## NiSi2V5 [P-4m2, tetragonal]
PBEsol results
K0: 211 GPa

## Au3NbTe4 [P-43m], temperature: 300
Boltzmann equation in PET-MAD, on a structure that the potential relaxed and DFT didn't results
Tr(κL)/3 at 300 K (BTE, ML interatomic potential): 1.96 W/m·K
lattice thermal conductivity (LTC) along the highest-LTC direction, MLFF-based BTE, 300 K: 1.96 W/m·K
smallest principal value of the MLIP-based BTE lattice thermal conductivity tensor at 300 K: 1.96 W/m·K
lattice thermal conductivity anisotropy ratio κ_max/κ_min at 300 K (BTE, machine-learned potential): 1.00
mean phonon thermal conductivity κph at 300 K for isotopically pure material (Boltzmann transport, machine-learned force field): 1.96 W/m·K
phonon ⟨Γ/ω⟩ at 300 K (MLIP, BTE): 3.94 %

## B8MnTi3 [P6/mmm, hexagonal]
r2SCAN results
magnetic moment: 0.0 μB/atom

## Li3Zr2TiRh3Sn2Ge [Imm2], start: r²SCAN
G0W0 from r²SCAN results
smallest direct quasiparticle gap from G0W0 on top of r2SCAN: 1.70 eV
Eg,dir − Eg (G0W0 on r2SCAN): 0.15 eV

## HfN [P63/mmc, hexagonal]
r2SCAN results
density: 13.55 g cm⁻³
cohesive energy (E_coh): 7.34 eV/atom
DOS at the Fermi level: 0.167 per eV per atom
experiment: HfN (NaCl type, Fm-3m): cohesive energy = 8.03 eV per atom; HfN (cubic, Fm-3m): density = 13.7 g/cm³ (approximate)

## BIr3Sc [Pm-3m, cubic]
revTPSS results
E_form: -0.6 eV/atom

## AgCo2NaO4 [P-3m1, trigonal]
r²SCAN+U results
magnetic moment: 0.0 μB/atom

## ClK2SbSn [P3m1, trigonal], temperature: 300, bands: hse06, carriers: electrons, doping: 19
r²SCAN's bands fitted to HSE06's (with spin-orbit coupling) results
band gap used in the calculation (HSE06 with spin-orbit coupling): 1.39 eV